Calculated properties

Formula & Symmetry & System & Method & Result \\
\hline
Br2 H12 I1 P3 & R-3c & - & r2SCAN+rVV10 & net spin moment 0.0 μB/atom \\
Ga1 O4 Sc1 Zn1 & R3m & - & r2SCAN+rVV10 & E_f -2.6 eV per atom \\
GaSn2Br5 & Pbcn & - & an independent-particle absorption spectrum (r2SCAN+rVV10, shifted to HSE06's gap) & refractive-index anisotropy at 589 nm 0.141; 589 nm refractive index 2.63; calculated blueshift of the optical absorption onset from the electronic band gap 0.27 eV \\
Li3PbSn2 & P4/mmm & - & DFT (r2SCAN) & 300 K resistivity of 8-nm-wide square nanowires calculated with the r²SCAN functional 13.9 μΩ cm \\
O4 P1 Sb1 & P21/m & - & DFT (r2SCAN) & cell volume per atom 14 Å3/atom \\
HgBe3Te4 & I-42m & - & PET-MAD, harmonic (on a structure that the potential relaxed and DFT didn't) & frequency of the softest zone-centre optic mode with a machine-learning interatomic potential (negative when imaginary) 54 cm⁻¹; highest Γ-point phonon frequency without LO-TO splitting (machine-learning potential) 471 cm⁻¹; lowest vibrational wavenumber among modes that double the unit cell (machine-learned force field, negative when imaginary) 37 cm⁻¹; largest imaginary phonon frequency from a machine-learning potential (given as negative, 0 if none) 0 cm⁻¹; maximum phonon frequency (machine-learning potential) 474 cm⁻¹; average phonon frequency from a machine-learning interatomic potential 215 cm⁻¹ \\
cubic antiperovskite Na3HTe & - & - & hybrid DFT (HSE06) & calculated minimum direct band gap 3.80 eV \\
Cu2InGaS4 & I-4 & - & DFT (r2SCAN) & E_f -0.7 eV per atom \\
K2Pb2Ge2O7 & P-3 & - & DFT (r2SCAN) & electron effective mass 0.59 m_e \\
Au1 Ra1 & Pm-3m & - & DFT (r2SCAN) & lowest principal plasma energy 5.41 eV; α_sol (flat surface) 45 %; negative of the ratio of the real to the imaginary part of the permittivity at 633 nm 0.62; reflectance at 633 nm 57 %; T_vis (daylight, 10 nm thick film) 62 %; difference in reflectivity between polarization directions at a wavelength of 633 nm 0 points \\
Li1 Se1 Tl1 & Pnma & - & DFT (r2SCAN) & net spin moment 0.0 μB/atom \\
Rb4CdSbCl3 & Pmn21 & - & hybrid DFT (HSE06) & E_f -1.5 eV per atom \\
Na2TaNbS4 & P-6m2 & temperature: 300 & DFT (r2SCAN) & maximum directional lattice thermal conductivity at 300 K from the Boltzmann transport equation with r2SCAN 19.63 W m⁻¹ K⁻¹; smallest principal value of the lattice thermal conductivity tensor at 300 K calculated with the r²SCAN functional 2.52 W m⁻¹ K⁻¹; lattice thermal conductivity anisotropy κ_max/κ_min at 300 K (r2SCAN) 7.8; isotopically pure average lattice thermal conductivity at 300 K (r2SCAN, BTE) 14.00 W m⁻¹ K⁻¹; r2SCAN average phonon linewidth-to-frequency ratio at 300 K 0.8 %; proportion of κL due to wave-like phonon tunnelling at 300 K (Boltzmann equation, r2SCAN) 1 % \\
Li1 Mo1 Si1 & P4/nmm & - & DFT (PBEsol) & E_f -0.1 eV per atom \\
Pa1 Zn3 & P63/mmc & - & phonons alone in r2SCAN, at 300 K & electron mean free path λ at 300 K (r2SCAN) 2.8 nm \\
Ba1 Pd2 & P63/mmc & - & DFT (r2SCAN) & E_f -0.6 eV per atom \\